Simulation summary

[HSE06 on r2SCAN geometries] non-crystalline InGaZnO4, In atom (bonded to 6 O; 3.79 Å from the defect) at an O vacancy (charge 0; the missing O was bonded to 2 In and 2 Zn; nearest metals In at 1.4 Å, Zn at 1.8 Å, In at 2.4 Å, Zn at 2.8 Å and In at 3.8 Å) (remark: such values missed their lab check, which had only other elements; a learned potential made the glass): ¹¹⁵In quadrupole coupling C_Q (eQV_zz/h) = 242 MHz